Calculated properties

## Sc2AuAl3 (Pmm2, no. 25)
r2SCAN+rVV10 results
calculated density: 5.58 g cm⁻³
decomposition energy (negative if stable): 44 meV per atom
atomization energy per atom: 4.54 eV atom⁻¹
N(EF): 0.56 per eV per atom